DFT results

At the DFT (r2SCAN) level, trigonal FeCo8Ni3 [#162] shows an energy of formation of -0.02 eV per atom. According to DFT (r2SCAN), a neutral vacant Pd site (next to 6 Au, 2 In and 4 Pd) in orthorhombic Pd6Au5In [#71] (36-atom simulation cell) has a density of states within about 0.4 eV of the Fermi level of 0.418 states/eV per atom. According to hybrid DFT (HSE06), Ge substituting for Si (3-fold site) in Ca2RuSi2 [C2/m] (1 in 12) has a density of states within about 0.4 eV of the Fermi level of 0.391 states/eV per atom. At the DFT (PBEsol) level, the (10-10) hexagonal NaGeSb surface [#186] (7.0 Å thick) shows an electron affinity of 3.44 eV. According to DFT (r2SCAN), a neutral vacant Pd site (next to 10 Cu and 2 Pd) in orthorhombic Pd3Cu5 [#65] (32-atom simulation cell) has a density of states within about 0.4 eV of the Fermi level of 0.413 states/eV per atom. At the DFT (r2SCAN) level, a (110) surface slab of VIr8 (~11 Å slab cut parallel to {100} of the cubic parent structure, with Co occupying the outermost Ir sites) (remark: doubtful) shows a density of states within about 0.2 eV of the Fermi level of 0.774 states/eV per atom, a spin polarisation near the Fermi level of -6.42 % and a largest spin moment on one atom of 2.105 μB. According to r²SCAN+D4, cubic FrK2As [#225] has a mean electron mass of 0.14 electron masses. According to hybrid DFT (HSE06), a (100) surface slab of Zr2Ge (approx. thickness 8 Å, Si instead of the outermost Ge) has a calculated band gap of 0.00 eV. According to DFT (r2SCAN), trigonal HfTaNb [#156] has a lattice constant a of 4.746 Å and a lattice constant c of 2.968 Å. At the HSE12s level, a neutral vacant H site in monoclinic H4CoO2Br2 [#12] (27-atom simulation cell) (remark: doubtful: the result may have an error that comes from the set-up or the analysis) shows a largest spin moment on one atom of 3.034 μB. At the DFT (PBEsol) level, the (0 0 1) monoclinic Ni2Al5 surface [#15] (16.5 Å thick) shows a calculated band gap of 0.00 eV. According to DFT (PBEsol), monoclinic In3Se2S2 [#12] has an elastic Debye temperature of 256.6 K.